DFT results

- MgSiPAs [R3m], +3% biaxial strain in the (0001) plane: PBE+D3(BJ) electronic density of states near the Fermi level (within about 0.2 eV) 0.315 states/eV per atom, ⟨vF⟩ 2.927 10⁵ m/s, mean in-plane stress σ∥ (positive = tensile) 2.423 GPa